Simulation summary

Q: What does r²SCAN+SOC give for AlB2-type CrB₂ (+2.25% shear, axes [1-100] and [11-20])?
A: The magnetic moment is 0.7 μB/atom.

Q: What does MS1 give for intermetallic ZrCo₅ (F-43m)?
A: The magnetic moment is 1.2 μB/atom.

Q: What does HSE06 give for intermetallic CoAlRuCu (I4/mmm)?
A: The magnetic moment is 0.7 μB/atom.

Q: What does vdW-DF-cx give for CrFe2Ir9 (P-3m1)?
A: The magnetic moment is 0.6 μB/atom.